Computed values

initially bare Si0.5Ge0.5(100), with buckled dimers (p(2×2)), after adsorbing 6.5 Br per nm², reaction 1/2 Br2(g) → Br(surface), in-plane supercell area: 1.23 nm2 by RPA@PBEsol//r²SCAN+rVV10 (remark: r2SCAN+rVV10 missed its lab check on metals; one random arrangement of the alloy) => cumulative average reaction energy up to this coverage, starting from zero -2.08 eV
reaction TiCpCl3* + Si* → TiCpCl2* + SiCl* on Si-terminated C54-TiSi2(111) by harmonic transition-state theory on r²SCAN+rVV10//rev-vdW-DF2 (remark: the same calculation in rev-vdW-DF2 missed its lab check on barriers; the surface itself rearranges; the barrier may be too low, as DFT didn't follow the whole path; DFT didn't follow the whole path; the saddle is mainly another motion than the bond's breaking) => 200 °C forward rate constant per site at unit coverages, log10(k/s⁻¹) 7.0, 300 °C forward rate constant per site at unit coverages, log10(k/s⁻¹) 7.7, 400 °C forward rate constant per site at unit coverages, log10(k/s⁻¹) 8.3, log10(k_rev/s⁻¹) at 300 °C, per site at unit coverages 5.7
gaseous SiH4, 10 Pa in 100 Pa of N2 by unimolecular rate theory on CCSD(T)//PBE0-D3(BJ) (remark: the same calculation in ωB97M-V missed its lab check on main-group rates) => base-10 logarithm of the total one-step unimolecular dissociation rate in s⁻¹ at 100 °C -21.4, base-10 logarithm of the total one-step unimolecular dissociation rate in s⁻¹ at 200 °C -14.4, base-10 logarithm of the total one-step unimolecular dissociation rate in s⁻¹ at 300 °C -9.8, base-10 logarithm of the total one-step unimolecular dissociation rate in s⁻¹ at 400 °C -6.6, decomposition temperature at a total one-step unimolecular rate of 0.01 s⁻¹ 640 °C
pristine copper (111) substrate, Br atom (bonded to Al, and to 3 Cu of the surface) of intact adsorbed AlBr3, coverage 1.14 × 10¹⁴ cm⁻² by r²SCAN ΔSCF on r²SCAN+rVV10 geometries (remark: not checked against measurements) => Br 3d5/2 binding energy shift relative to Br bonded to Al in gas-phase AlBr3 (work function of the adsorbate-free surface added) -2.57 eV, initial-state contribution to the Br 3d5/2 core-level shift relative to Br bonded to Al in gas-phase AlBr3, with the work function of the adsorbate-free surface added 0.47 eV, final-state effect on the Br 3d5/2 core-electron binding energy shift from Br bonded to Al in gaseous AlBr3, with energy scales aligned by adding the adsorbate-free surface's work function -3.04 eV
am-InGaZnO4, O atom (bonded to 1 In, 1 Ga and 1 Zn; 2.84 Å from the defect) at an O vacancy (charge 0; the missing O was bonded to 1 In, 2 Ga and 1 Zn; nearest metals Ga at 1.5 Å, Ga at 1.7 Å, Zn at 2.2 Å, In at 2.4 Å and Ga at 3.5 Å) by LAK on r²SCAN geometries (remark: such values missed their lab check; a learned potential made the glass) => NQCC C_Q for ¹⁷O 5.13 MHz
polar orthorhombic Hf0.5Zr0.5O2 (space group 29) with cation-site Ca at 3.12% and compensating O vacancies on 1.56% of the O sublattice, in-plane lattice fixed to the polar phase's (111) plane at +2% biaxial strain, most stable orientation of this phase, one Zr16Hf15CaO63 special quasirandom structure by r²SCAN (remark: not checked against measurements) => shortest pseudocubic lattice parameter 5.100 Å, middle pseudocubic lattice parameter 5.128 Å, long-axis lattice parameter of the pseudocubic cell 5.314 Å
h-BN (space group P63/mmc), interstitial Al by r²SCAN+rVV10 => Bader charge on Al for defect charge state q = +3 2.52 e, Bader charge on Al for defect charge state q = +1 0.95 e, Bader charge on Al for defect charge state q = 0 0.81 e, Bader charge on Al for defect charge state q = -1 1.50 e
3C-CSi, silicon-site magnesium, defect charge of -2 by HSE06 => interatomic separation r(Mg-C) for the 4 C atoms closest to Mg 2.06 Å, stretching force constant between magnesium and each of its 4 nearest carbon atoms 7.8 eV/Å²